Calculated properties

a 6-layer stack of WS2 in AbA CaC AbA CaC AbA BcB stacking (sites lettered from the bottom, anions in capitals) was studied in rev-vdW-DF2 (remark: not checked against measurements), where its in-plane lattice constant held at the single-layer value equals 3.170 Å, its electrostatic potential difference (vacuum above minus vacuum below) equals -61.1 mV and its out-of-plane polarization P_2D (positive upward) equals -0.541 pC/m.